Simulation summary

Ca1 F1 H1 (space group P4/nmm) was studied in DFT-HSE06, where its median energy of the optical transitions equals 11.01 eV and its energy relative to the F-43m order equals -8.234 meV/atom.

Within DFT-r2SCAN, Nb3 Ta2 Te4 (space group Cm) (remark: doubtful: it relaxed to a cell whose proportions differ from the given one's by over 8%) is found to have a density of states within about 0.2 eV of the Fermi level of 0.332 states/eV per atom.